| compound | system | method | remark | energy of the reversed state relative to the start, with the dopants left in place [meV per formula unit] | spontaneous polarization (half the charge switched along c) [μC/cm²] |
|---|---|---|---|---|---|
| polar Pca2₁ phase of ZrO2 with 3.12 cat.% In and 3.12 cat.% Nb | stress-free, one quasi-random Zr30InNbO64 cell, uniform polarization reversal with the polar and spacer layers swapping roles | DFT-PBEsol | not checked against measurements | -0.3 | 54.2 |